First-principles data

Crystal	Space group	Method	Bulk modulus [GPa]	expt.
AlBNP	#160	r²SCAN+rVV10	178	-
beta-V2O5	P21/m	r²SCAN+U	48	V2O5 (Pmmn): bulk modulus 50 GPa
AgBaMg4	#51	DFT-r2SCAN	30	-
AsBa2InO6	#225	DFT-r2SCAN	154	-
AlCu3Ga3	#164	DFT-PBEsol	102	-
BS3Y4	#139	DFT-PBEsol	98	-
Al2C2Ca	#62	DFT-r2SCAN	136	-
AsCs3InSb	#46	r²SCAN+rVV10	15	-
Al28Fe8Os8Si3	#3	DFT-r2SCAN	161	-
CdP2	I4122	r²SCAN+rVV10	56	-
Mg2InSbTe2	P63mc	r²SCAN+rVV10	41	-
Ga3Ti	#139	DFT-r2SCAN	112	-
TaMo3	Imma	DFT-r2SCAN	257	-
HfN2Sc	#129	DFT-r2SCAN	248	-
Al3Hf2Ir	#40	DFT-r2SCAN	162	-
La3MnN5	#140	DFT-r2SCAN	137	-
Bi2Co2ScTa	#122	DFT-r2SCAN	132	-
HgZnAsCl	Pna21	DFT-r2SCAN	11	-
Bi3Ge3LaS9Se3	#9	DFT-r2SCAN	31	-
dicobalt phosphide (Co2P)	#174	DFT-r2SCAN	223	-
In3Li2SbSi2	#44	DFT-r2SCAN	50	-
PtTe2	P-3m1	r²SCAN+D4	53	-
Au3GdO6	#186	DFT-r2SCAN	73	-
ordered Ga0.2Al0.8	#139	DFT-r2SCAN	85	-